DFT results

Sr2Cu2TiSe5 (space group C2/m); PET-OMat-S (machine-learned potential); modulus of rigidity (Hill average) 23.41 GPa; polycrystalline Young's modulus (Hill) 60.25 GPa; VRH Poisson's ratio 0.287; longitudinal sound velocity vl (polycrystalline) 3.835 km/s; vt (polycrystal) 2.097 km/s; Debye temperature from elastic wave velocities 244.0 K
Cs2TlInCl6 (cesium thallium indium chloride) (space group #123); PET-OMAD-S (machine-learned potential); modulus of rigidity (Hill average) 8.78 GPa; polycrystalline Young's modulus (Hill) 23.40 GPa; c11 45.94 GPa; c12 11.87 GPa; c13 12.08 GPa; c33 45.75 GPa